{"formula": "amorphous SiO2 with a surface F coverage of 4.1 nm⁻²", "case": "etch step (*O)2SiF2 + HF(g) + HF(g) → (*O)SiF3 + *OH + HF(g) (HF breaking the Si-O back bond, with a second HF as the proton's relay), at the Si that starts bonded to F at 1.56, F at 1.58, O at 1.60 and O at 1.61 Å, whose 1.61 Å bond breaks, 1.45 nm² cell", "xc": "transition-state theory on r²SCAN+rVV10", "remark": "this method missed its lab check on barriers; a lower adsorbed state, with the proton already passed, may exist; one patch of a glass that a learned potential made; one site of one small amorphous model; the surface is metastable, as it has a lower form", "log₁₀ of the surface reaction rate constant k (s⁻¹) from the adsorbed state at 25 °C": 1.1, "log₁₀ of the surface reaction rate constant k (s⁻¹) from the adsorbed state at 250 °C": 5.6, "log₁₀ of the surface reaction rate constant k (s⁻¹) from the adsorbed state at 600 °C": 7.9}
{"formula": "Si(001)-(2×1) with no spectator adsorbates around the reaction site", "case": "reaction CH3* + H* → CH4(g) (recombinative desorption) at the two atoms of one dimer (Si-CH3 and Ge-H), 2.36 nm² cell", "xc": "transition-state theory on RPBE//r²SCAN+rVV10", "remark": "r2SCAN+rVV10 missed its lab check on barriers; a higher saddle may lie on the way; other bonds change too; the surface rearranged as it relaxed", "base-10 logarithm of the barrier-crossing rate constant in s⁻¹ at 400 °C": -2.1, "base-10 logarithm of the barrier-crossing rate constant in s⁻¹ at 600 °C": 1.6, "base-10 logarithm of the barrier-crossing rate constant in s⁻¹ at 800 °C": 3.8, "base-10 logarithm of the barrier-crossing rate constant in s⁻¹ at 1000 °C": 5.4}
{"formula": "Si(110), with one H on each top Si atom", "case": "etch step (*Si)(*SiH)2Si(OH) + H2O(g) + H2O(g) → (*Si)(*SiH)Si(OH)2 + *SiH2 + H2O(g) (H2O breaking the Si-Si chain bond, with a second H2O as the proton's relay), 1.25 nm² cell", "xc": "transition-state theory on r²SCAN+rVV10", "remark": "this method missed its lab check on barriers; a lower path may exist", "log₁₀ of the surface reaction rate constant k (s⁻¹) from the adsorbed state at 25 °C": -25.6, "log₁₀ of the surface reaction rate constant k (s⁻¹) from the adsorbed state at 250 °C": -10.0, "log₁₀ of the surface reaction rate constant k (s⁻¹) from the adsorbed state at 600 °C": -1.7}
{"formula": "chlorinated monoclinic HfO2 (-111) slab, with terminal Cl at 2.3 per nm² and bridging Cl at 6.9 per nm²", "case": "etch step *HfCl2 + *O + HF(g) + HF(g) → *HfCl2-F + *O-H + HF(g) (HF splitting its H-F bond over HfCl2 and O, with a second HF as the proton's relay), at a site where one Hf atom starts bonded to O at 1.98, O at 2.03, O at 2.06, O at 2.17, O at 2.31, Cl at 2.42, Cl at 2.73 Å, 1.31 nm² cell", "xc": "transition-state theory on ωB97M-V//r²SCAN+rVV10", "remark": "not checked against measurements; a higher saddle may lie on the way; includes the strain of a crowded layer", "log10 k (k in s⁻¹) at 25 °C, starting from the adsorbed state": -11.5, "log10 k (k in s⁻¹) at 250 °C, starting from the adsorbed state": -2.2, "log10 k (k in s⁻¹) at 600 °C, starting from the adsorbed state": 2.7}